Calculated properties

formula; space group; method; DOS at the Fermi level (SOC included) [per eV per atom]
LaAu2Sn2; P21/m, No. 11; r²SCAN; 0.38